Calculated properties

| Compound | Space group | System | Theory | Remark | Result |
|---|---|---|---|---|---|
| free pair of neutral phosphorus and iodine atoms | - | ΔE = E_pair − ΣE_atom, lowest electronic state identified | scalar-relativistic PBE0 | not checked against measurements | interaction energy ΔE_int at 0.6 Å 873.2 eV; interaction energy ΔE_int at 0.7 Å 528.7 eV; interaction energy ΔE_int at 0.8 Å 328.4 eV; interaction energy ΔE_int at 0.9 Å 213.3 eV; interaction energy ΔE_int at 1 Å 143.7 eV; interaction energy ΔE_int at 1.1 Å 98.73 eV |
| thermal ALD of TiAl on Al-terminated γ-TiAl(110) from Ti(N(CH3)2)3Cp, then AlCl3, then H2 | - | doses: 10 Pa for 2 s then 100 Pa for 10 s then 100 Pa for 10 s, with 5 s purges | a mean-field microkinetic model on optB88-vdW//rev-vdW-DF2 (worse than guessing on published processes) | this model missed its lab check; the model has no sink for the precursor's carbon, so any that stays limits growth; saturation is unsure, as dense layers rebuild the surface; no growth of TiAl, with solid TiC favoured; that may be false, as this functional puts deposition too far uphill | net Al loading per cycle at T = 100 °C 0.00 atoms/nm²; net Ti loading per cycle at T = 100 °C 0.00 atoms/nm² |
| tetragonal (P42/nmc) ZrO₂ co-doped with Gd on 6.25% and Ge on 3.12% of the cation sites, with compensating vacancies on 1.56% of the O sites | - | fully relaxed Zr₂₉Gd₂GeO₆₃ supercell, one special quasi-random structure | HSE06 | not checked against measurements | mean optical dielectric constant 4.65 |
| HF₂⁻-mediated Si–O bond scission in the SiO₂ model cluster Si(OH)₃-OSi(OH)₃ in water | - | 3 extra explicit H2O, [etchant] = 1 M, associative pathway | ωB97M-V/SMD//B3LYP-D4 | this method missed its lab check | Gibbs free energy barrier at 25 °C (largest rise from the reactants or any preceding minimum) 46.9 kJ mol⁻¹; log10 of the per-bond transition state theory rate in s⁻¹ at 25 °C in 1 M etchant 4.6; log_10 of the second-order transition-state theory rate constant per bond in M⁻¹ s⁻¹ (25 °C, dilute limit) 6.0 |
| α-cristobalite SiO₂(101) with 4.9 × 10¹⁴ NH₂ groups per cm² | - | reaction N-H* + AlMe2(OiPr) → N-AlMe(OiPr)* + CH4 (first ligand exchange), in-plane supercell area 1.63 nm² | r2SCAN+rVV10 | the surface is metastable, as it has a lower form | change in activation energy on including ZPE, with the adsorbed state as the initial state -0.07 eV; zero-point energy correction to the transition-state energy relative to the separated reactants -0.03 eV; change in the pre-reaction adsorption energy on including ZPE 0.04 eV; ΔZPE of reaction (separated reactants → separated products) 0.03 eV |
| Si(100)-(2×1), with one H on each dimer atom | - | tetrakis(dimethylamido)molybdenum adsorbed, 1.18 nm² cell | transition-state theory on rev-vdW-DF2//r2SCAN+rVV10 | not checked against measurements; an electron probably moves on adsorption | Arrhenius parameter E_a of molecular desorption at 250 °C 0.59 eV; log10 of the first-order rate constant for molecular desorption in s⁻¹ at 150 °C 11.2; log10 of the first-order rate constant for molecular desorption in s⁻¹ at 250 °C 12.6 |
| the gas-phase dissociation Se(tBu)Cl → SeCl + tBu | - | - | CCSD(T)//ωB97X-D3(BJ) | not checked against measurements | bond strength (BDE, 0 K) 2.61 eV |
| NH/Rh(211) | - | slab cell with a surface area of 1.07 nm² | rev-vdW-DF2 | - | work function Φ at 7.5 nm⁻² 3.67 eV; Δq_Bader per adsorbate (mean, negative for electron gain) at 7.5 nm⁻² -0.57 e; work function Φ at 9.4 nm⁻² 3.76 eV; Δq_Bader per adsorbate (mean, negative for electron gain) at 9.4 nm⁻² -0.53 e; work function Φ at 11.2 nm⁻² 3.72 eV; Δq_Bader per adsorbate (mean, negative for electron gain) at 11.2 nm⁻² -0.54 e |
| amorphous oxide with a metal composition of In:Ga:Zn = 3:1:2 | - | O atom (bonded to 4 In at 2.18 to 2.32 Å), defect-free quenched configuration #2 | r2SCAN with semicore states | such values missed their lab check; a learned potential made the glass | electric quadrupole coupling constant C_Q of the O-17 nucleus -2.33 MHz |
| baddeleyite (zirconia) | - | lithium dopant on a zirconium site (Li(Zr)) | r2SCAN with HSE06 band edges | - | maximum stable charge state 1 e; lower end of the stable charge-state range -3 e |
| P in place of one Ir atom in the top plane of the Ir(100) surface | - | P relaxes off the site | RPBE on rescaled rev-vdW-DF2 geometries | the same calculation in rev-vdW-DF2 missed its lab check on pure metals; the real surface reconstructs, unlike this one | formation energy of substitutional P at the Ir site relative to PH₃(g) − 3/2 H₂(g) and Ir(s) -1.63 eV; segregation energy ΔE_seg referenced to a like site 3.8 Å beneath the surface (negative values favour this site) -3.19 eV |
| 4H-silicon carbide | #186 | magnesium dopant on a carbon site (Mg(C)), polytype 4H, site C(k), defect charge +4, Mg relaxed off-site (akin to interstitial + adjacent vacancy), scattering by free carriers excluded, direction-averaged | PBEsol (partly with r2SCAN force constants) + T-matrix and Boltzmann transport | the same calculation in r2SCAN missed its lab check on dopants that give free carriers; the defect's scattering is probably a little low; from a small supercell, whose images affect the defect strongly; rough, as an atom is too loosely held to be harmonic | defect concentration n_d that lowers κ_L by 10% at 300 K 2.4e+18 cm^-3; defect concentration n_d that lowers κ_L by 50% at 300 K 3.5e+19 cm^-3 |